Calculated properties

| Formula | Symmetry | Case | Functional | Remark | Result | experiment |
|---|---|---|---|---|---|---|
| NaNi3S3 | P63/m | - | r2SCAN+rVV10 | - | signed spin polarisation of the current (majority +, minority −) 0.00 %; RMS Fermi velocity v_F,rms 6.95 10⁵ m/s; lowest Drude plasma frequency in any crystal direction 0.66 eV; resistivity × mean free path (ρλ) 50.7 10⁻¹⁶ Ω m²; best-axis ρλ product 17.7 10⁻¹⁶ Ω m²; resistivity times electron mean free path along the axis where the product is largest 762.7 10⁻¹⁶ Ω m² | - |
| CuScSeS | P3m1 | - | r2SCAN | - | formation energy -1.38 eV atom⁻¹ | - |
| Ag2MgGeO4 | Pc | - | r2SCAN | without LO-TO splitting | highest Γ-point phonon frequency 792 cm^-1 | - |
| KAgCd | Imm2 | - | r2SCAN | - | total magnetic moment per atom 0.00 μB/atom | - |
| PbSn(BO3)2 | R-3 | - | HSE06 | - | cell volume per atom 12.2 Å³/atom | - |
| ZrSnO3 | R-3 | - | HSE06+D3 | with a line 81% as strong at 260 cm⁻¹ | position of the strongest IR peak (HSE06) 410 cm^-1 | - |
| Ni3Hg2S2 | R-3m | - | Meep, on r2SCAN | - | wire-grid extinction ratio (ER) at λ = 365 nm 20.6 dB; transmission of the wire grid at 365 nm 66 % | - |
| Zn2TaN3 | Cmc21 | - | Boltzmann equation in the hybrid HSE06 | - | κ_C/(κ_P + κ_C) at room temperature (phonon BTE, HSE06) 0.87 %; max-to-min anisotropy ratio of the phonon thermal conductivity at room temperature from HSE06 BTE calculations 1.17; lattice contribution to the thermal conductivity at room temperature, minimized over direction (Boltzmann equation, HSE06 hybrid functional) 20.49 W/(m·K); mean phonon Γ/ω (HSE06, 300 K) 1.0 %; average κ_L at room temperature (HSE06, BTE) 21.90 W/(m·K) | - |
| Tl7Te5 | C2/m | - | r2SCAN | - | modulus of elasticity in shear 6 GPa; Young's modulus (Y) 15 GPa | - |
| DyMn2Si2 | I4/mmm | - | r2SCAN | - | intermediate principal plasma energy normalized to the largest 0.88; planar-surface α_s 48 %; luminous transmittance in daylight (10 nm film) 28 %; localized surface plasmon resonance quality factor −ε_1/ε_2 at 633 nm 0.00; reflectivity at 633 nm 49 %; difference in %R between polarizations (λ = 633 nm) 0 points | - |
| silicon monoselenide (SiSe) | Cmc21 | - | optB86b-vdW | - | formation energy -0.26 eV atom⁻¹ | - |
| Fe5Ni4 | I4/mmm | - | r2SCAN | - | crystal density 8.38 g cm⁻³; signed distance to the hull of all other phases (positive above) 68 meV/atom; E_coh 4.69 eV atom⁻¹; N(E_F) 0.75 per eV per atom | - |
| silver gallium oxide (AgGaO2) | Pna21 | - | HSE06 | - | theoretical minimum direct energy gap 1.94 eV; theoretical SOC-corrected band gap 1.78 eV | band gap 2.18 eV (β, cristobalite structure), band gap 2.1 eV (β) |
| CrTiTaO6 | P42nm | - | r2SCAN+U | - | theoretical minimum direct energy gap 2.37 eV; theoretical SOC-corrected band gap 2.28 eV | - |
| Ga2Si2O7 | C2/c | - | r2SCAN+rVV10 | - | total magnetic moment per atom 0.00 μB/atom | - |
| Pb5V3O12 | P63/m | - | r2SCAN | - | crystal density 7.03 g cm⁻³; signed distance to the hull of all other phases (positive above) 22 meV/atom; E_coh 5.11 eV atom⁻¹ | - |
| WZ indium phosphide | - | - | r2SCAN | - | lattice contribution to the thermal conductivity at room temperature, maximized over direction (Boltzmann equation, r2SCAN functional) 63.66 W/(m·K) | - |
| Ca3Ag4 | R-3 | - | PBEsol | - | total magnetic moment per atom 0.00 μB/atom | - |
| HfNb2Mo | F-43m | - | r2SCAN | - | modulus of elasticity in shear 35 GPa; Young's modulus (Y) 97 GPa | - |
| Ca2Pd3O8 | C2/m | - | r2SCAN, at 300 K with vibrations | - | vibrationally corrected r²SCAN volume at room temperature 12.86 Å³/atom | - |
| Be2Ge2AsP3 | C2 | - | HSE06 | - | a-axis lattice thermal conductivity at room temperature (BTE, HSE06) 58.69 W/(m·K); lattice thermal conductivity along the b axis at room temperature from the Boltzmann transport equation with HSE06 53.24 W/(m·K); component of the lattice thermal conductivity tensor along c at room temperature (DFT-HSE06, BTE) 54.93 W/(m·K); phonon mean free path at 50% cumulative lattice thermal conductivity at room temperature (BTE, HSE06) 506.0 nm; orientation-averaged phonon thermal conductivity at room temperature excluding phonon-isotope scattering (BTE with the HSE06 hybrid functional) 62.81 W/(m·K); four-phonon scattering fraction for heat-carrying phonons at room temperature (BTE, HSE06) 4.8 % | - |
| calcite-type ScBO3 | R-3c | - | r2SCANh | - | formation energy -3.31 eV atom⁻¹ | - |
| InGaTe3(110) surface | Cc | - | r2SCAN | may be polar | γ_surf 0.39 J m⁻² | - |
| Sc5AsS4 | Immm | - | r2SCAN | - | modulus of elasticity in shear 61 GPa; Young's modulus (Y) 153 GPa | - |
| Ti4GeN2 | Cmcm | - | r2SCAN with the coupling to phonons | - | Sommerfeld constant γ from r2SCAN 9.49 mJ/(mol K²) | - |
| LaRh3Sb2 | C2/m | - | r2SCAN, harmonic | - | maximum phonon wavenumber at the r2SCAN level 255 cm^-1; lowest wavenumber of the cell-doubling phonons calculated with r2SCAN (negative if imaginary) 35 cm^-1; ratio of the frequencies just above and just below the lowest phonon gap in r2SCAN (1 for a gapless spectrum) 1.03; single-axis r.m.s. atomic displacement √⟨u²⟩ of Sb at T = 0 K (r2SCAN meta-GGA) 0.0333 angstrom; average vibrational frequency of Sb (r2SCAN) 155 cm^-1; mean force constant of Sb (r2SCAN) 197 N/m | - |
| K2SrTi10O22 | Cm | - | r2SCANh | - | cell volume per atom 12.5 Å³/atom | - |
| Zr8O3N | P2/m | (100) surface | r2SCAN | - | E_vac − E_F 4.16 eV | - |
| Te2SeO7 | Pmn21 | - | at 0 K, r2SCAN+rVV10 | - | largest component of the clamped Pockels tensor 6.57 pm/V; maximum n³r (clamped) 52.9 pm/V; maximum clamped electro-optic figure of merit n³r/ε (ε along the field) 3.49 pm/V | - |
| TlCuHfS3 | Cmcm | - | r2SCAN | - | cell volume per atom 21.4 Å³/atom | - |
| Rb2Ag2SnTe4 | Fmm2 | - | r2SCAN+rVV10 | - | modulus of elasticity in shear 13 GPa; Young's modulus (Y) 33 GPa | - |
| Ca2GaN(130) surface | Cmcm | - | r2SCAN | - | γ_surf 0.74 J m⁻² | - |